Simulation summary

We ran r2SCAN+rVV10 on TiTe₅ (P2/m) and found that its crystal density is 6.08 g/cm³, its energy relative to the most stable decomposition products is 69 meV/atom, its cohesive energy is 3.25 eV/atom and its D(EF) is 0.10 per eV per atom.
When a (001) slab of Ti₃IrO (Cmcm) is calculated with r²SCAN, the γ_surf is 2.3 J m-2.
When a (010) slab of Ba₃TlN (C2/m) is calculated with r²SCAN, the γ_surf is 0.4 J m-2.
We ran r2SCAN+rVV10, against HSE06's band edges on Bi on S's site in AgGaTeS (Cc) and found that its donor ionisation energy (EC − ED) is 1.29 eV, its acceptor energy level EA measured from the top of the valence band is 1.01 eV and its depth ΔE of the deepest defect level from the closer of Ec and Ev is 0.62 eV.